Relaxed structures from a DFT study of Cl on Te's site at the Te core of the 30° Shockley partial in ZnTe (F-43m)

They can include metastable forms and reference structures, such as a clean host or a free molecule. Learned potentials proposed many of the starting structures, and made any amorphous part.

The host after the guest has left (288 Te and 288 Zn atoms), relaxed in r2SCAN:
576
Lattice="23.1802 -21.2111 1.0321 21.8721 21.2111 -1.1864 0 0 17.2967" pbc="T T T"
Te 11.875 10.104 -0.552
Zn 29.389 11.068 -0.538
Te 29.386 13.685 -0.506
Te 16.927 6.584 -0.378
Zn 26.928 7.526 -0.414
Te 19.406 10.124 -0.38
Te 26.907 10.157 -0.437
Zn 14.38 10.983 -0.445
Zn 21.903 11.016 -0.379
Te 14.409 13.654 -0.442
Te 21.914 13.663 -0.36
Zn 16.922 14.53 -0.368
Zn 24.413 14.563 -0.394
Zn 24.519 3.979 -0.26
Te 24.455 6.618 -0.348
Zn 19.42 7.471 -0.345
Te 24.445 17.203 -0.327
Zn 19.498 18.09 -0.274
Te 22.053 3.078 -0.232
Zn 22.233 0.437 -0.064
Zn 29.671 0.505 -0.068
Te 19.77 -0.453 -0.045
Te 27.243 -0.456 -0.047
Zn 14.71 0.343 0.022
Te 24.939 -3.978 0.126
Zn 19.896 -3.096 0.11
Te 17.423 -3.981 0.165
Zn 27.431 -3.109 0.158
Te 15.005 -7.51 0.341
Te 30.056 -7.505 0.3
Te 32.579 -3.92 0.283
Zn 12.458 -3.084 0.342
Zn 32.562 -6.617 0.383
Zn 10.016 -6.653 0.565
Te 10 -4.057 0.595
Zn 35.117 -3.142 0.648
Te 40.157 -4.021 0.736
Zn 5.079 -3.1 0.788
Te 5.155 -0.457 0.897
Te 35.358 -0.451 0.936
Te 42.811 -0.462 0.892
Zn 40.355 0.453 0.949
Zn 2.722 0.453 1.016
Te 40.551 3.097 1.172
Zn 5.533 3.955 1.295
Zn 35.692 4.102 1.325
Te 35.679 6.71 1.396
Zn 33.168 0.733 1.538
Zn 8.119 7.429 1.525
Te 10.678 2.961 1.59
Te 33.182 3.29 1.594
Zn 30.655 7.587 1.604
Te 30.651 10.201 1.609
Te 13.149 6.558 1.691
Te 28.195 6.648 1.744
Te 15.645 10.114 1.727
Zn 25.649 11.036 1.733
Zn 28.142 14.569 1.672
Zn 13.168 3.878 1.752
Zn 28.228 4.021 1.822
Te 20.701 6.605 1.825
Zn 15.647 7.448 1.77
Zn 23.186 7.496 1.811
Te 23.16 10.138 1.781
Zn 18.147 10.998 1.779
Te 18.168 13.655 1.794
Te 25.648 13.669 1.756
Zn 20.674 14.546 1.809
Te 18.289 3.071 1.891
Te 25.786 3.085 1.911
Zn 20.767 3.958 1.912
Te 20.721 17.196 1.878
Zn 23.231 18.104 1.851
Zn 10.957 0.272 1.973
Te 23.508 -0.453 2.114
Te 30.971 -0.442 2.122
Zn 18.505 0.43 2.105
Zn 25.968 0.448 2.093
Te 16.06 -0.471 2.17
Te 26.16 -18.11 2.287
Zn 21.189 -17.21 2.306
Te 21.173 -3.977 2.281
Te 28.733 -3.974 2.346
Zn 16.16 -3.106 2.332
Zn 23.655 -3.099 2.272
Te 21.252 -14.565 2.386
Te 28.76 -14.592 2.419
Zn 23.762 -13.683 2.375
Te 23.776 -11.031 2.399
Zn 26.283 -10.161 2.425
Zn 18.784 -10.135 2.429
Te 18.75 -7.499 2.407
Te 26.27 -7.502 2.388
Zn 21.239 -6.62 2.365
Zn 28.775 -6.644 2.444
Zn 31.239 -3.122 2.394
Zn 16.31 -13.641 2.47
Te 31.305 -11.094 2.528
Te 16.289 -11.015 2.504
Zn 13.751 -6.645 2.52
Te 13.71 -4.03 2.471
Zn 33.805 -10.204 2.623
Te 33.819 -7.517 2.567
Zn 11.282 -10.15 2.664
Te 11.268 -7.538 2.704
Zn 36.338 -6.677 2.746
Te 36.388 -4.001 2.812
Zn 8.769 -3.1 2.751
Te 6.281 -4.024 2.922
Zn 38.926 -3.132 2.903
Zn 6.489 0.418 3.022
Te 39.087 -0.467 3.096
Zn 36.661 0.507 3.122
Zn 44.066 0.452 3.068
Te 8.838 -0.57 3.219
Te 1.467 -0.453 3.166
Zn 39.355 4.018 3.349
Te 6.787 3.064 3.455
Te 36.848 3.127 3.46
Zn 34.43 7.581 3.581
Zn 9.37 3.83 3.691
Te 9.367 6.531 3.713
Zn 31.887 4.132 3.775
Te 31.926 6.734 3.751
Zn 11.871 7.43 3.83
Te 11.879 10.115 3.773
Zn 29.39 11.07 3.786
Te 29.389 13.687 3.818
Te 16.937 6.595 3.947
Zn 26.929 7.528 3.91
Te 19.412 10.13 3.945
Te 26.908 10.159 3.887
Zn 14.385 10.989 3.879
Zn 21.908 11.021 3.945
Te 14.41 13.659 3.883
Zn 24.418 14.569 3.929
Te 14.513 3.043 3.966
Te 29.491 3.123 3.991
Zn 16.994 3.937 4.033
Te 24.455 6.619 3.976
Zn 19.43 7.478 3.98
Te 21.918 13.667 3.964
Zn 16.924 14.532 3.957
Te 24.453 17.209 3.995
Te 22.053 3.08 4.089
Zn 24.519 3.98 4.062
Zn 19.5 18.091 4.052
Te 12.345 -0.507 4.294
Te 19.783 -0.454 4.28
Te 27.242 -0.455 4.277
Zn 14.774 0.399 4.312
Zn 22.243 0.44 4.262
Zn 29.671 0.505 4.257
Zn 19.905 -3.096 4.436
Te 22.405 -18.11 4.459
Zn 24.93 -17.22 4.453
Te 24.999 -14.566 4.534
Te 22.502 -7.5 4.532
Zn 24.998 -6.63 4.539
Te 17.434 -3.987 4.496
Te 24.939 -3.977 4.45
Zn 27.43 -3.107 4.481
Te 17.522 -14.557 4.618
Zn 20.025 -13.67 4.557
Zn 27.521 -13.702 4.576
Te 20.026 -11.027 4.585
Te 27.539 -11.039 4.592
Zn 22.526 -10.149 4.56
Te 30.057 -7.509 4.621
Zn 17.492 -6.622 4.574
Te 32.578 -3.921 4.606
Zn 12.433 -3.114 4.618
Zn 30.057 -10.19 4.674
Zn 15.038 -10.142 4.681
Te 15.012 -7.519 4.674
Zn 32.562 -6.618 4.705
Te 12.541 -11.014 4.811
Zn 10.022 -6.654 4.89
Te 9.986 -4.056 4.909
Zn 35.117 -3.143 4.971
Te 40.159 -4.019 5.062
Zn 5.088 -3.087 5.103
Te 42.811 -0.461 5.22
Te 5.179 -0.442 5.197
Te 35.358 -0.452 5.26
Zn 2.739 0.453 5.334
Zn 40.355 0.453 5.275
Te 40.55 3.097 5.496
Zn 5.542 3.959 5.612
Zn 35.692 4.101 5.649
Te 35.68 6.709 5.721
Zn 33.168 0.733 5.862
Te 10.683 2.995 5.922
Te 33.182 3.29 5.918
Zn 8.118 7.44 5.854
Zn 30.656 7.59 5.929
Te 30.653 10.205 5.934
Te 13.155 6.566 6.017
Zn 28.145 14.576 5.993
Zn 13.189 3.887 6.088
Zn 28.228 4.022 6.147
Te 28.196 6.651 6.068
Zn 15.653 7.455 6.095
Zn 23.191 7.5 6.136
Te 15.649 10.12 6.052
Te 23.164 10.142 6.105
Zn 18.152 11.002 6.103
Zn 25.653 11.04 6.056
Te 18.172 13.659 6.119
Te 25.652 13.674 6.08
Zn 20.679 14.55 6.133
Te 18.302 3.076 6.22
Te 25.786 3.087 6.235
Zn 20.779 3.963 6.237
Te 20.707 6.61 6.15
Te 20.728 17.2 6.203
Zn 23.24 18.107 6.174
Zn 10.861 0.328 6.285
Te 23.509 -0.452 6.443
Te 30.971 -0.441 6.446
Zn 18.517 0.435 6.423
Zn 25.969 0.45 6.42
Te 16.068 -0.463 6.477
Te 26.168 -18.108 6.608
Zn 21.187 -17.21 6.63
Te 21.177 -3.977 6.608
Zn 16.159 -3.102 6.648
Zn 23.659 -3.098 6.598
Te 21.252 -14.564 6.71
Te 28.762 -14.588 6.742
Zn 23.761 -13.682 6.697
Te 23.776 -11.029 6.722
Zn 26.282 -10.159 6.746
Te 18.753 -7.5 6.735
Te 26.27 -7.501 6.711
Zn 21.242 -6.621 6.691
Te 28.733 -3.972 6.669
Zn 31.24 -3.122 6.717
Zn 16.311 -13.643 6.796
Te 16.292 -11.018 6.831
Zn 18.786 -10.137 6.755
Zn 13.749 -6.631 6.838
Zn 28.775 -6.642 6.763
Te 13.699 -4.009 6.775
Te 31.305 -11.086 6.853
Zn 33.805 -10.196 6.947
Te 33.82 -7.512 6.892
Zn 11.282 -10.142 6.992
Te 11.268 -7.528 7.035
Zn 36.339 -6.674 7.071
Te 36.389 -3.999 7.136
Zn 8.77 -3.092 7.072
Te 6.282 -4.014 7.243
Zn 38.926 -3.13 7.228
Zn 6.479 0.427 7.338
Te 39.086 -0.466 7.421
Zn 36.66 0.507 7.446
Zn 44.075 0.453 7.392
Te 1.481 -0.449 7.487
Te 8.822 -0.569 7.587
Zn 39.356 4.017 7.674
Te 6.789 3.071 7.779
Te 36.849 3.126 7.784
Zn 34.431 7.583 7.905
Zn 9.372 3.834 8.033
Te 9.367 6.537 8.04
Zn 31.887 4.134 8.099
Te 31.927 6.735 8.075
Te 11.879 10.121 8.097
Zn 29.393 11.076 8.111
Te 29.393 13.696 8.141
Zn 11.871 7.439 8.154
Zn 26.931 7.532 8.235
Te 26.911 10.164 8.211
Zn 14.387 10.993 8.204
Te 14.412 13.663 8.207
Te 14.523 3.049 8.295
Te 29.492 3.124 8.315
Te 16.943 6.601 8.272
Te 24.458 6.622 8.301
Zn 19.436 7.483 8.305
Te 19.416 10.134 8.269
Zn 21.912 11.025 8.27
Te 21.923 13.672 8.289
Zn 16.925 14.535 8.28
Zn 24.423 14.573 8.253
Te 24.463 17.215 8.321
Te 22.056 3.082 8.416
Zn 17.004 3.945 8.359
Zn 24.522 3.982 8.388
Zn 19.501 18.092 8.374
Te 12.366 -0.501 8.553
Te 19.775 -0.451 8.607
Te 27.244 -0.455 8.603
Zn 14.791 0.403 8.624
Zn 22.238 0.441 8.588
Zn 29.672 0.506 8.581
Te 22.407 -18.109 8.781
Zn 24.93 -17.218 8.77
Te 17.428 -3.98 8.816
Te 24.941 -3.977 8.776
Zn 19.902 -3.094 8.759
Zn 27.432 -3.108 8.806
Te 17.524 -14.558 8.943
Te 24.998 -14.564 8.855
Zn 20.026 -13.671 8.882
Zn 27.516 -13.696 8.895
Te 20.029 -11.028 8.911
Te 27.538 -11.033 8.914
Zn 22.528 -10.149 8.885
Te 22.505 -7.501 8.857
Te 30.056 -7.498 8.944
Zn 17.491 -6.617 8.897
Zn 25.001 -6.631 8.864
Te 32.579 -3.918 8.931
Zn 12.437 -3.105 8.941
Zn 30.052 -10.175 8.992
Zn 15.038 -10.135 9.003
Te 15.009 -7.509 8.993
Zn 32.563 -6.615 9.029
Te 12.542 -11.012 9.134
Zn 10.022 -6.635 9.221
Te 9.983 -4.03 9.248
Zn 35.118 -3.141 9.296
Te 40.16 -4.017 9.385
Zn 5.096 -3.076 9.429
Te 42.813 -0.46 9.541
Te 5.19 -0.428 9.534
Te 35.358 -0.451 9.585
Zn 40.357 0.454 9.598
Zn 2.741 0.455 9.663
Te 40.552 3.097 9.82
Zn 5.526 3.97 9.924
Zn 35.692 4.101 9.973
Te 35.68 6.709 10.044
Zn 33.168 0.734 10.186
Te 33.183 3.291 10.242
Zn 8.104 7.472 10.16
Te 10.697 3.006 10.256
Te 13.159 6.582 10.34
Zn 30.657 7.591 10.252
Te 30.654 10.207 10.258
Zn 28.156 14.589 10.317
Zn 13.19 3.91 10.405
Te 28.197 6.652 10.393
Zn 15.659 7.461 10.419
Te 15.651 10.125 10.376
Te 23.168 10.146 10.43
Zn 18.154 11.004 10.427
Zn 25.657 11.047 10.381
Te 18.173 13.661 10.442
Te 25.661 13.684 10.405
Te 18.299 3.076 10.548
Zn 28.229 4.023 10.471
Te 20.707 6.611 10.477
Zn 23.192 7.503 10.461
Zn 20.679 14.551 10.456
Te 20.727 17.2 10.526
Zn 23.238 18.107 10.497
Te 25.787 3.087 10.56
Zn 20.777 3.963 10.564
Zn 11.1 0.353 10.655
Zn 25.968 0.449 10.743
Te 16.045 -0.459 10.812
Te 23.508 -0.452 10.766
Te 30.971 -0.441 10.771
Zn 18.5 0.433 10.752
Te 26.161 -18.104 10.929
Te 21.175 -3.976 10.93
Zn 23.657 -3.098 10.921
Zn 21.19 -17.21 10.954
Te 21.254 -14.565 11.035
Zn 23.764 -13.682 11.023
Te 23.778 -11.03 11.047
Te 26.271 -7.502 11.037
Zn 21.242 -6.62 11.014
Te 28.734 -3.973 10.995
Zn 16.16 -3.099 10.974
Zn 31.24 -3.121 11.043
Te 28.757 -14.578 11.061
Zn 16.311 -13.641 11.119
Zn 26.285 -10.161 11.072
Zn 18.786 -10.135 11.078
Te 18.753 -7.498 11.057
Zn 28.776 -6.643 11.092
Te 13.699 -4.003 11.096
Te 31.301 -11.064 11.171
Te 16.291 -11.015 11.153
Te 33.821 -7.509 11.216
Zn 13.751 -6.626 11.161
Zn 33.808 -10.193 11.273
Zn 11.283 -10.141 11.315
Te 11.27 -7.525 11.357
Zn 36.34 -6.672 11.396
Te 36.389 -3.998 11.461
Zn 8.806 -3.101 11.463
Te 6.302 -3.993 11.57
Zn 38.927 -3.13 11.552
Te 39.087 -0.465 11.744
Zn 6.426 0.481 11.706
Zn 44.072 0.454 11.715
Te 8.845 -0.48 11.758
Te 1.477 -0.449 11.81
Zn 36.661 0.507 11.77
Zn 39.357 4.019 11.997
Te 6.777 3.108 12.097
Te 36.849 3.127 12.108
Zn 34.431 7.582 12.228
Zn 9.358 3.923 12.334
Te 9.353 6.593 12.343
Zn 31.887 4.134 12.423
Te 31.927 6.735 12.398
Te 11.88 10.122 12.423
Zn 29.392 11.076 12.434
Zn 11.873 7.439 12.484
Te 26.91 10.163 12.535
Zn 14.387 10.992 12.53
Te 14.412 13.662 12.532
Te 29.39 13.697 12.466
Te 14.515 3.055 12.614
Te 29.492 3.124 12.639
Te 16.936 6.599 12.598
Te 24.457 6.621 12.625
Zn 19.43 7.48 12.631
Zn 26.93 7.531 12.559
Te 19.412 10.132 12.594
Zn 21.909 11.022 12.594
Te 21.92 13.669 12.613
Zn 16.925 14.533 12.605
Zn 24.42 14.569 12.578
Te 24.455 17.21 12.644
Te 22.054 3.08 12.742
Zn 17.001 3.945 12.689
Zn 24.52 3.981 12.713
Zn 19.5 18.091 12.698
Te 12.348 -0.488 12.944
Te 19.771 -0.452 12.93
Te 27.243 -0.455 12.926
Zn 22.234 0.439 12.91
Zn 29.672 0.506 12.905
Zn 14.783 0.426 12.974
Te 22.407 -18.109 13.106
Zn 24.931 -17.218 13.099
Te 17.428 -3.981 13.139
Te 24.939 -3.978 13.1
Zn 19.9 -3.095 13.082
Zn 27.431 -3.108 13.131
Te 25 -14.565 13.182
Zn 20.026 -13.67 13.205
Zn 27.521 -13.701 13.226
Te 20.028 -11.027 13.234
Te 27.54 -11.037 13.242
Zn 22.528 -10.149 13.209
Te 22.503 -7.501 13.181
Zn 17.491 -6.617 13.22
Zn 25 -6.631 13.188
Te 17.523 -14.557 13.266
Zn 30.055 -10.183 13.327
Zn 15.038 -10.134 13.325
Te 15.009 -7.509 13.315
Te 30.057 -7.504 13.272
Te 32.579 -3.919 13.256
Zn 12.446 -3.099 13.266
Zn 32.562 -6.616 13.355
Te 12.543 -11.013 13.456
Zn 10.019 -6.644 13.54
Te 9.998 -4.034 13.597
Zn 35.118 -3.142 13.621
Te 40.159 -4.018 13.71
Zn 5.09 -3.091 13.756
Te 35.358 -0.451 13.909
Te 42.811 -0.461 13.864
Te 5.182 -0.444 13.863
Zn 40.355 0.454 13.922
Zn 2.736 0.455 13.985
Zn 10.045 0.293 14.079
Te 40.551 3.098 14.145
Zn 5.533 3.961 14.274
Zn 35.693 4.101 14.297
Te 35.68 6.709 14.368
Zn 33.168 0.733 14.509
Te 10.586 2.96 14.489
Zn 8.114 7.444 14.515
Te 33.183 3.291 14.566
Zn 30.656 7.59 14.576
Te 30.653 10.205 14.581
Zn 28.143 14.576 14.647
Zn 13.13 3.816 14.727
Te 13.127 6.52 14.664
Te 28.196 6.65 14.716
Zn 15.626 7.429 14.745
Te 15.638 10.101 14.7
Zn 25.651 11.038 14.706
Te 25.65 13.673 14.729
Zn 28.228 4.022 14.795
Te 20.703 6.606 14.8
Zn 23.188 7.498 14.785
Te 23.162 10.14 14.754
Zn 18.141 10.991 14.752
Te 18.167 13.65 14.767
Zn 20.673 14.544 14.781
Te 20.722 17.195 14.85
Zn 23.233 18.103 14.822
Te 18.294 3.072 14.873
Te 25.786 3.086 14.884
Zn 20.771 3.959 14.889
Te 16.039 -0.46 15.145
Te 23.506 -0.453 15.089
Te 30.971 -0.442 15.095
Zn 18.491 0.427 15.074
Zn 25.967 0.448 15.067
Zn 23.655 -3.099 15.245
Te 26.163 -18.107 15.256
Zn 21.189 -17.21 15.279
Zn 23.763 -13.683 15.348
Zn 21.239 -6.62 15.338
Te 21.172 -3.976 15.254
Te 28.734 -3.973 15.319
Zn 16.149 -3.1 15.293
Te 21.253 -14.565 15.359
Te 28.76 -14.586 15.394
Zn 16.311 -13.641 15.442
Te 23.777 -11.03 15.372
Zn 26.284 -10.162 15.398
Zn 18.785 -10.134 15.401
Te 18.75 -7.498 15.381
Te 26.271 -7.502 15.361
Zn 28.775 -6.644 15.417
Te 13.693 -4.002 15.431
Zn 31.24 -3.122 15.367
Te 31.303 -11.083 15.506
Te 16.29 -11.015 15.476
Te 33.819 -7.512 15.542
Zn 13.75 -6.619 15.481
Zn 33.805 -10.198 15.6
Zn 11.283 -10.143 15.635
Te 11.271 -7.53 15.676
Zn 36.338 -6.675 15.72
Te 36.388 -3.999 15.785
Zn 8.763 -3.072 15.774
Te 6.281 -4.015 15.897
Zn 38.926 -3.131 15.876
Zn 6.471 0.377 16.042
Zn 44.07 0.452 16.038
Te 1.473 -0.452 16.132
Te 39.086 -0.466 16.068
Zn 36.66 0.507 16.094
Te 8.864 -0.523 16.202
Zn 39.356 4.018 16.322
Te 6.76 3.044 16.435
Te 36.849 3.127 16.432
Zn 34.43 7.581 16.551
Zn 9.343 3.784 16.662
Zn 31.887 4.133 16.747
Te 9.362 6.503 16.683
Te 31.926 6.734 16.722
Zn 11.861 7.417 16.802
Te 14.488 3.009 16.936
Te 29.492 3.123 16.963
Zn 16.964 3.924 17.002
Te 12.312 -0.547 17.219
Te 22.406 -18.11 17.431
Zn 24.931 -17.221 17.425
Te 24.999 -14.567 17.507
Zn 20.026 -13.67 17.529
Zn 22.526 -10.149 17.533
Te 22.502 -7.501 17.504
Zn 17.487 -6.615 17.544
Zn 24.998 -6.631 17.512
Te 17.523 -14.557 17.59
Zn 27.519 -13.702 17.553
Te 20.027 -11.028 17.558
Te 27.539 -11.038 17.567
Zn 15.037 -10.134 17.648
Zn 30.055 -10.184 17.652
Te 12.541 -11.014 17.779
